formula & case & method & remark & result \\
\hline
bare W(110) & methoxo(methyl)bis(methylcyclopentadienyl)hafnium adsorbed on a full inhibitor layer of aniline (bound by aniline → C6H6N* + ½ H2; 2.7 per nm²), less one molecule per cell,, 1.48 nm² cell & transition-state theory on rev-vdW-DF2//r2SCAN+rVV10 & not checked against measurements; with estimated vibrations & Arrhenius activation energy E$_a$,des for desorption of the intact molecule, T = 250 °C 0.90 eV; log10 of the rate coefficient for molecular desorption in s⁻¹ at 150 °C 8.0; log10 of the rate coefficient for molecular desorption in s⁻¹ at 250 °C 10.1; log10 of the rate coefficient for molecular desorption in s⁻¹ at 350 °C 11.4 \\
Mo(110) (clean surface) & reaction MoO2Cl2 → MoO2Cl* + Cl* at a full inhibitor layer of CF3C2H4SH (bound by CF3C2H4SH → C3H4SF3* + ½ H2; 5.9 per nm²), simulation cell cross-section 1.54 nm² & rev-vdW-DF2//r2SCAN+rVV10 & not checked against measurements; the inhibitors move aside, over an unknown barrier & ΔE$_r$ for forming the adsorbed products from the non-interacting reactants -1.88 eV \\
pristine amorphous HfO$_2$ & reaction [C4H9S]* + Ru(tmm)(CO)3 → [C4H9S]Ru(tmm)(CO)2* + CO (Ru(tmm)(CO)3 = tricarbonyl(trimethylenemethane)ruthenium) at a full inhibitor layer of butanethiol (bound by BuSH → C4H9S* + H*; 0.8 per nm²), lateral cell area 1.19 nm², under 10 Pa of gas & transition-state theory on HSE06-D3(BJ)//r2SCAN+rVV10 & not checked against measurements; one patch of a glass that a learned potential made; with estimated vibrations & log10 of the desorption rate constant of the gaseous product in s⁻¹ at 250 °C 12.9 \\
amorphous SiO$_2$ with 4.1 OH/nm² & MoO2Cl2 adsorbed on a full inhibitor layer of octylphosphonic acid (bound by OctPO3H2 + OH* → PC8H18O3* + H2O; 4.1 per nm²), simulation cell cross-section 1.45 nm² & HSE06-D3(BJ)//r2SCAN+rVV10 & not checked against measurements; one patch of a glass that a learned potential made; the slab has a lower form & adsorption energy for molecular (undissociated) adsorption, negative if favourable -0.58 eV \\
Cu(111) (clean surface) & reaction Ru(tmm)(CO)3 → Ru(tmm)(CO)2* + CO* (Ru(tmm)(CO)3 = tricarbonyl(trimethylenemethane)ruthenium) at a full inhibitor layer of butanoic acid (bound by nPrCOOH → C4H7O2* + ½ H2; 6.1 per nm²), simulation cell cross-section 1.48 nm² & r2SCAN+rVV10 & a surface atom is drawn up, over an unknown barrier; an unconfirmed saddle; the inhibitors move aside, over an unknown barrier & Bader charge of the reacting Cu atom at the transition state 0.57 e; Bader charge of the reacting Ru atom at the transition state 0.72 e; Bader charge of the reacting C atom at the transition state 0.90 e \\
bare C54-TiSi2(001) & MoCl5 adsorbed on a full inhibitor layer of bis(dimethylamino)dimethylsilane (bound by SiMe2(NMe2)2 → SiC4H12N* + C2H6N*; 1.3 per nm²), 1.57 nm² cell & transition-state theory on rev-vdW-DF2//r2SCAN+rVV10 & not checked against measurements; the inhibitors move aside, over an unknown barrier; the slab has a lower form; with estimated vibrations & Arrhenius activation energy E$_a$,des for desorption of the intact molecule, T = 400 °C 5.36 eV; log10 of the rate coefficient for molecular desorption in s⁻¹ at 250 °C -32.3; log10 of the rate coefficient for molecular desorption in s⁻¹ at 400 °C -20.8; log10 of the rate coefficient for molecular desorption in s⁻¹ at 550 °C -13.5 \\
clean TiN(100) & reaction [C6H6N]* + ZrCp(NMe2)3 → NMe2* + [C6H6N]Zr(C5H5)(NMe2)2* (ZrCp(NMe2)3 = (cyclopentadienyl)tris(dimethylamido)zirconium) at a full inhibitor layer of aniline (bound by aniline → C6H6N* + ½ H2; 4.5 per nm²), less one molecule per cell,, lateral cell area 1.78 nm², under 10 Pa of gas & transition-state theory on r2SCAN+rVV10 & not checked against measurements; a product has no bond to the surface, and might desorb; other bonds change too; with estimated vibrations & log10 of the site-normalised net rate (s⁻¹) at 150 °C, parallel reactions not considered -23.1; log10 of the site-normalised net rate (s⁻¹) at 250 °C, parallel reactions not considered -20.0; log10 of the site-normalised net rate (s⁻¹) at 350 °C, parallel reactions not considered -17.9 \\
Ru(0001) (clean surface) & reaction Hf(NMe2)4 → Hf(NMe2)3* + NMe2* (Hf(NMe2)4 = tetrakis(dimethylamido)hafnium) at a full inhibitor layer of butylsilane (bound by SiH3(nBu) → SiC4H10* + H2; 6.3 per nm²), simulation cell cross-section 1.57 nm² & rev-vdW-DF2//r2SCAN+rVV10 & not checked against measurements; a surface atom is drawn up, over an unknown barrier; from a constrained structure, not a true saddle; its electronic state is in doubt; the inhibitors move aside, over an unknown barrier; the reference layer relaxed to a lower form & transition-state level, with the zero of energy at the separated reactants 6.53 eV; ΔE‡ (from the adsorbed state) 7.11 eV; shift of the transition-state energy by the inhibitor, inhibited less uninhibited surface, each at its best site 9.09 eV \\
amorphous Si3N4 with 4.3 NH2 and 4.3 NH per nm² & bis(N,N'-diisopropylacetamidinato)manganese adsorbed, 2.33 nm² cell & optB88-vdW//r2SCAN+rVV10 & not checked against measurements; one patch of a glass that a learned potential made; the adsorbed molecule has a nearly broken bond; the slab has a lower form & adsorption energy for molecular (undissociated) adsorption, negative if favourable -1.47 eV \\
amorphous Al$_2$O$_3$ with 7.2 OH/nm² & MoO2Cl2 adsorbed on a full inhibitor layer of butylsilane (bound by SiH3(nBu) + H* → SiC4H11* + H2; 2.7 per nm²), simulation cell cross-section 1.11 nm² & HSE06-D3(BJ)//r2SCAN+rVV10 & not checked against measurements; one patch of a glass that a learned potential made; the slab has a lower form & adsorption energy for molecular (undissociated) adsorption, negative if favourable -0.90 eV \\
GaN(0001) with 3/4 ML OH and 1/4 ML H$_2$O on the top-layer Ga atoms & reaction O-H* + MoCl5 → O-MoCl4* + HCl, simulation cell cross-section 1.05 nm² & ωB97M-V//r2SCAN+rVV10 & r2SCAN+rVV10 missed its lab check on barriers; a higher saddle may lie on the way; other bonds change too; the polar slab has an unscreened field; the slab has a lower form & transition-state level, with the zero of energy at the separated reactants -0.66 eV \\